DFT results

Task: estimate the r2SCAN result for an aluminum dopant on an yttrium site adjacent to a zirconium dopant on an yttrium site in cubic Y$_2$O$_3$ [Ia$\bar{3}$] (charge +1, C1 symmetry) (remark: the structure may be metastable in r2SCAN).
Answer: average Al–O bond length over 3 bonds to the defect Al 1.830 Å and total spin magnetic moment 0 Bohr magnetons